polar orthorhombic (Pca21) HfO2 with Sr on 3.12% of the cation sites and W on 3.12% of the cation sites, stress-free, one quasi-random Hf30SrWO64 cell, single domain, axis 1 the long one and 3 along the polarization as counted from fluorite / DFT-PBEsol (remark: not checked against measurements) / elastic stiffness C44: 86 GPa / elastic stiffness C55: 85 GPa / elastic stiffness C66: 125 GPa
polar orthorhombic (Pca21) Hf0.5Zr0.5O2 with Tb on 18.8% of the cation sites and compensating vacancies on 4.69% of the O sites, stress-free, one quasi-random Hf13Zr13Tb6O61 cell, single domain, axis 1 the long one and 3 along the polarization as counted from fluorite / DFT-r2SCAN (remark: not checked against measurements; the polar phase is strongly distorted; a more distorted form of the stress-free polar phase is lower) / elastic stiffness C44: 57 GPa / elastic stiffness C55: 64 GPa / elastic stiffness C66: 78 GPa